First-principles data

We ran DD-RSH-CAM on K on Zn's site in ZnInGaO4 (space group R3m) and found that its displacement of the K atom from the lattice site (charge +1) is 0.12 Å.

When an O vacancy near the interface of HfO2 on Ga-terminated GaAs(001) (5.7 Å into the amorphous HfO2 from interface 2, the lower cation-terminated (001) face of GaAs against HfO2, at a site bonded to 3 Hf, Fermi level at the VBM of GaAs, against O2 molecules) is calculated with r2SCAN (remark: one site in one model; not checked against measurements), the formation energy (charge 0) is 6.86 eV.

When a surface Zr atom (bonded to 6 O, and to Cl of the adsorbate; 1.6 Å below the adsorbate-free surface's top heavy atom; one of 2 alike) beside intact adsorbed BCl3 on hydroxylated monoclinic ZrO2(-111) surface (4.5 bridging OH/nm²) (areal coverage of 0.75 per square nanometer) is calculated with r²SCAN ΔSCF on r²SCAN+rVV10 geometries (remark: its lab check passed, but had no case like this; its calibration, in a metal, may not carry over; a bond of the surface opens; less sure for a transition metal in a compound), the core-level Zr 3d5/2 binding energy (from the vacuum level of the adsorbate-free surface, calibrated to one measured line) is 186.30 eV.

We ran transition-state theory on rev-vdW-DF2//r²SCAN+rVV10 on the etch step (*Ge)(*GeF)(*Si)SiF → (*Ge)(*Si)SiF2 + *Ge (F moving from its neighbour; once the site has reacted with 1 F2) on bare Si0.5Ge0.5(100) in the p(2×2) buckled-dimer reconstruction (cell area 1.22 nm²) (remark: r2SCAN+rVV10 missed its lab check on barriers; one random arrangement of the alloy) and found that its log10 of the rate constant of crossing the barrier in s⁻¹ (25 °C) is -3.1, its log10 of the rate constant of crossing the barrier in s⁻¹ (250 °C) is 3.8 and its log10 of the rate constant of crossing the barrier in s⁻¹ (600 °C) is 7.4.

When the homogeneous gas-phase protolytic reaction between WO2ClI and HI producing WO2I2 and HCl is calculated with transition-state theory with Eckart tunneling on ωB97M-V//ωB97X-D3(BJ) (remark: this method missed its lab check on rates), the log10 of the reaction probability per collision (100 °C, high-pressure limit) is -13.9, the log10 of the reaction probability per collision (200 °C, high-pressure limit) is -11.9, the log10 of the reaction probability per collision (300 °C, high-pressure limit) is -10.6 and the log10 of the reaction probability per collision (400 °C, high-pressure limit) is -9.6.

We ran HSE06 on a Si vacancy near the interface of a HfO2/SiO2 stack on Si(110) (2.7 Å into the Si from interface 4, the lower (110) face of Si against SiO2, at a site bonded to 4 Si) (remark: one site in one model; a nearby site is lower; a lower state of another sort isn't counted; not converged with the cell's size; this method missed its lab check; includes rebonding) and found that its vertical level above valence band of Si (charge 0 to +1) is -0.17 eV, its relaxation energy after the vertical transition (charge 0 to +1) is 0.54 eV and its mass-weighted displacement ΔQ between the charge states (+1/0) is 12.7 amu^½ Å.

We ran RPBE on rescaled rev-vdW-DF2 geometries on inward diffusion of O at the Sc-terminated ScSi(010) surface (axes c < a < b, 1.7 O atoms/nm², from its most stable site up to 2.15 Å deep to that 2.15 to 4.3 Å deep) (remark: not checked against measurements; run without spin, though it may be magnetic) and found that its overall barrier (without zero-point energy) is 0.33 eV.

We ran r²SCAN+rVV10 on the band of the Ga-O stretch of O bonded to Ga and Hf (the higher in wavenumber of 2 such; one mode per cell) at the reacting site after the step Hf-O-H* + GaMe3 → Hf-O-GaMe2* + CH4 (earlier: HfCl4 binds at O-H and loses Cl as HCl, then H2O replaces the grafted group's Cl with OH, releasing HCl (three times)) on (101) surface of α-cristobalite SiO2 with 4.9 Q³ silanols/nm² (1.6 nm² surface cell) (remark: such values missed their lab check in r2SCAN+rVV10; the product may have lower forms) and found that its harmonic wavenumber is 571 cm-1 and its harmonic wavenumber with D in place of H is 544 cm-1.

We ran ωB97M-V//r²SCAN+rVV10 on the reaction Hf* + TMEDA(g) → Hf(TMEDA)* (TMEDA = tetramethylethylenediamine) at a top Hf atom (originally bonded to 6 F; already out on the surface, 6.3 Å from its lattice site) on surface-fluorinated monoclinic HfO2(-111) (F coverage: 18.3 atoms/nm²) (restructured surface, 1.31 nm² supercell) (remark: not checked against measurements; the surface has many rebuilt forms, and lower ones may exist; the surface is metastable, as it has a lower form) and found that its reaction energy of the ligand's uptake is -2.91 eV.

When an O atom (neighbours Ga at 2.00 Å (which has 4 O), Ga at 2.07 Å (5 O), Zn at 2.14 Å (4 O), In at 2.16 Å (5 O); 2.42 Å from the defect) at an O vacancy holding one H (charge +1; as H on metal; the missing O was bonded to 3 In and 1 Ga; nearest metals Ga at 1.9 Å, In at 2.2 Å, In at 2.3 Å, In at 2.7 Å and Zn at 3.0 Å) in amorphous In-Ga-Zn oxide (In:Ga:Zn = 3:1:2) is calculated with r²SCAN ΔSCF (remark: not checked against measurements; a learned potential made the glass; without the cell's charged background, about 0.2 eV higher per unit of positive charge), the core-level O 1s binding-energy shift (relative to its element's mean in the defect-free film) is 0.17 eV.

When the gas-phase oxidative addition Ir(hfac)(CO)2 + HCl → IrH(hfac)Cl(CO)2 (hfac: hexafluoroacetylacetonate) is calculated with transition-state theory with Eckart tunneling on PBE0-D3(BJ)//ωB97X-D3(BJ) (remark: the same calculation in ωB97M-V missed its lab check on rates; may be far slower at low pressure), the log10 of the rate constant in cm³ molecule⁻¹ s⁻¹ (100 °C, high-pressure limit) is -23.5, the log10 of the rate constant in cm³ molecule⁻¹ s⁻¹ (200 °C, high-pressure limit) is -21.3, the log10 of the rate constant in cm³ molecule⁻¹ s⁻¹ (300 °C, high-pressure limit) is -19.9 and the log10 of the rate constant in cm³ molecule⁻¹ s⁻¹ (400 °C, high-pressure limit) is -18.8.

When Os_Ge in rutile germanium dioxide (charge +1, spin 3/2, about D2h symmetry, nucleus: O with 2 Ge at 1.90 to 1.95 Å and 1 Os at 1.93 Å, 1.93 Å from the atom with the most spin, mean of 4 alike) is calculated with HSE06 (remark: the ground state is unsure), the isotropic ¹⁷O hyperfine coupling a is -3.14 MHz, the axial ¹⁷O hyperfine coupling b (A∥ = a + 2b) is -5.61 MHz, the quadrupole coupling eQVzz/h of ¹⁷O is 6.62 MHz, the field-gradient asymmetry η is 0.11, the net spin on the atom (in its Voronoi cell) is 0.142 electrons and the net s spin on the atom (in its PAW sphere) is 0.002 electrons.

We ran HISS on arsenic on the gallium site near the interface of Al2O3 on cation-terminated In0.5Ga0.5As(001) (site 0.6 Å inside In0.5Ga0.5As from interface 1, where the upper (001) face of In0.5Ga0.5As, terminated by cations, meets Al2O3, with 2 As and 2 O nearest neighbours) (remark: one site in one model; a metastable level in HSE06; not converged with the cell's size; the same calculation in HSE06 missed its lab check) and found that its transition level above valence band of In0.5Ga0.5As (+2/+1) is 0.72 eV and its transition level above valence band of In0.5Ga0.5As (+1/0) is 0.45 eV.

When an N atom (bonded to 2 C and Si) of intact adsorbed SiMe(NMe2)3 on Cu(111) (clean surface) (areal coverage of 1.14 per square nanometer) is calculated with r²SCAN ΔSCF on r²SCAN+rVV10 geometries (remark: not checked against measurements; the hole is probably overscreened in this small cell; a charge-transfer final state, so the main line may lie higher), the core-level N 1s binding-energy shift (relative to N bonded to 2 C and Si in gaseous SiMe(NMe2)3, after adding the adsorbate-free surface's work function) is 1.20 eV and the final-state (screening) part of the N 1s shift (relative to N bonded to 2 C and Si in gaseous SiMe(NMe2)3, after adding the adsorbate-free surface's work function) is -1.08 eV.

We ran r²SCAN+rVV10 on barium-doped tetragonal HfO2 (space group P42/nmc) with Ba on 6.25% of its cation sites and compensating vacancies on 3.12% of its O sites (epitaxially strained to the (111) plane of the polar phase at +2% biaxial strain, in its own lowest-energy orientation, single Hf30Ba2O62 SQS) (remark: this method missed its lab check; the tetragonal cell is distorted, and is tetragonal only on average) and found that its mean static permittivity (at fixed strain) is 27.8, its static permittivity normal to the film (at fixed strain, with its fourfold axis at about 55° to the film's normal) is 23.9, its lowest principal static permittivity (at fixed strain) is 21.8, its middle principal static permittivity (at fixed strain) is 28.6 and its highest principal static permittivity (at fixed strain) is 33.0.

When an isolated [2-1-10] wire in vacuum, 0.43 nm in diameter, of Al3Ir (space group P63/mmc) (4 atoms per unit cell, composition Al3Ir, T = 300 K, transport along the wire axis) is calculated with RPBE on rescaled r²SCAN geometries (remark: not checked against measurements; run without spin, though it may be magnetic), the ballistic conductance is 1.86 G₀, the ballistic conductance per cross-sectional area is 0.984 ×10¹⁵ S/m², the ratio to the bulk's ballistic conductance per area is 3.80 and the ratio to the bulk's conductivity (at the same constant relaxation time) is 4.53.

We ran RPBE on Pt on Zr's site in rock-salt ZrN (space group Fm-3m) (remark: not checked against measurements) and found that its relaxation volume is 5.4 Å³, its slope of the formation energy with tensile biaxial strain in the (001) plane (minimum over orientations) is -148 meV/%, its slope of the formation energy with tensile biaxial strain in the (001) plane (maximum over orientations) is -114 meV/%, its slope of the formation energy with tensile strain under uniaxial stress along [100] (minimum over orientations) is -61 meV/% and its slope of the formation energy with tensile strain under uniaxial stress along [100] (maximum over orientations) is -33 meV/%.

When the reaction Si-O + H2S → Si-SH + H-O of one molecule with one Si-O bond in amorphous SiO2 with one OH group to six Si (modelled as Si36O75H6) (at one 1.63 Å bond picked for a low transition state, with the attacked Si bonded to 4 O, and the leaving O to 2 Si at an angle of 136° to the bond) is calculated with rev-vdW-DF2 on r²SCAN+rVV10 geometries (remark: not checked against measurements; the glass is a bond-switching model), the energy of the molecule beside the bond before it reacts (relative to the free gas and the empty glass) is -0.33 eV.

When the etch step COF2(g) → COF (on 1 P) + F (on 1 In) (COF2 breaking its C-F bond) on unpassivated InP(110) surface (1.47 nm² supercell) is calculated with r²SCAN+rVV10 (remark: not checked against measurements; the adsorbed state is a chemically bound adduct; the path starts from an adduct), the adsorption energy before reaction (negative if bound) is -0.72 eV.

When the reaction HCl(g) → HCl(surface, split or whole) on NH2/NH3-terminated GaN(0001) (3:1, one ligand on every top Ga) after HCl adsorption at 5.7 nm⁻² (1.05 nm² supercell) is calculated with r²SCAN+rVV10 (remark: not checked against measurements; a rebuilt layer, which a real surface needn't reach; the polar slab has an unscreened field), the mean reaction energy (from zero up to this coverage) is -1.61 eV and the mean reaction energy (from 3.8 per nm² up to this coverage) is -1.78 eV.

When Mo((CH3)3CN)2Cl2 adsorbed on Mo(110) precovered with 9.1 NH per nm² (1.75 nm² cell) is calculated with optB88-vdW//rev-vdW-DF2 (remark: the same calculation in rev-vdW-DF2 missed its lab check on clean surfaces; the layer rearranges into a higher form than its reference, and a lower one may exist; an adsorbed state may be short-lived; it may split as it lands; the layer has a lower arrangement that the search missed), the change in adsorption energy from the clean surface (positive if weaker) is 2.10 eV.

We ran rev-vdW-DF2 on an ordered monolayer of the carboxylic acid C19H38O2 (R-COOH → RCOO* + ½ H2, R = octadecyl) on bare θ-TaN(0001), ending in Ta (5.38 molecules per nm², 2 per cell) (remark: not checked against measurements; the uncoated surface has a lower, rebuilt form; a carboxylate has bent over, and binds through its carbon too) and found that its reaction energy per molecule (from the uncoated surface and the gas, negative if favourable) is -4.24 eV and its reaction energy per area (from the uncoated surface and the gas, negative if favourable) is -22.8 eV/nm².

When the etch step (*NH)2(*O)SiF + HCl(g) → (*NH)(*O)SiClF + *NH2 (HCl breaking the Si-N back bond) on amorphous Si2N2O surface with 1.7 NH2/nm², 3.4 OH/nm² and 3.4 NH/nm² (Si center with initial d(Si–F) = 1.59 Å, d(Si–O) = 1.64 Å and d(Si–N) = 1.69, 1.71 Å, breaking the 1.71 Å bond, cell area 1.18 nm²) is calculated with transition-state theory on rev-vdW-DF2//r²SCAN+rVV10 (remark: r2SCAN+rVV10 missed its lab check on barriers; a higher saddle may lie on the way; its edge-sharing tetrahedra may be unusually reactive; one patch of a glass that a learned potential made; one site of one small amorphous model; the saddle covers only a later part of the step; the surface is metastable, as it has a lower form), the log10 of the rate of crossing the barrier in s⁻¹ (from the gas at 1 Torr, per free site, 250 °C) is -0.7 and the log10 of the rate of crossing the barrier in s⁻¹ (from the gas at 1 Torr, per free site, 600 °C) is 0.3.

We ran r²SCAN on HSE06 geometries on Au on Al's site in α-Al2O3 (space group R-3c) (charge +1, spin 1/2, about C1 symmetry, nucleus: O with 3 Al at 1.90 to 2.08 Å and 1 Au at 2.01 Å, 2.01 Å from the atom with the most spin) and found that its quadrupole coupling eQVzz/h of ¹⁷O is -6.59 MHz and its net spin on the atom (in its Voronoi cell) is 0.029 electrons.